SrFe3O4 (space group R-3c)
functional: PBE+U
enthalpy of formation: -1.81 eV per atom

ThCr2Si2-type BaPd₂As₂
functional: r²SCAN
density of electronic states g(E) within roughly 0.2 eV on either side of the Fermi level: 0.437 states/eV per atom